Calculated properties

| Crystal | Method | Result |
|---|---|---|
| cubic BaSnO<sub>3</sub> (110) on a monoclinic ScAl<sub>3</sub>N<sub>4</sub> (010) [wurtzite (11-20)] substrate | r²SCAN+rVV10 | ideal work of separation (W<sub>sep</sub>) 1.88 J/m^2; shortest interfacial contact distance 1.78 Å; dipole-induced potential shift at the interface -0.305 eV |
| P6/mmm LaGa2(0001) on Fm-3m Ag(111) | r²SCAN+rVV10 | ideal work of separation (W<sub>sep</sub>) 2.06 J/m^2; shortest interfacial contact distance 2.58 Å; ΔΦ (LaGa<sub>2</sub> relative to Ag) -0.182 eV |
| cubic ZnS (110) on an orthorhombic Sb<sub>2</sub>S<sub>3</sub> (100) substrate | r²SCAN+rVV10 | ideal work of separation (W<sub>sep</sub>) 0.293 J/m^2; shortest interfacial contact distance 2.50 Å; dipole-induced potential shift at the interface 0.701 eV |
| trigonal Li<sub>2</sub>CeP<sub>2</sub> (0001) on a β-YSF (0001) substrate | r²SCAN+rVV10 | ideal work of separation (W<sub>sep</sub>) 0.987 J/m^2; shortest interfacial contact distance 1.77 Å; dipole-induced potential shift at the interface -2.06 eV |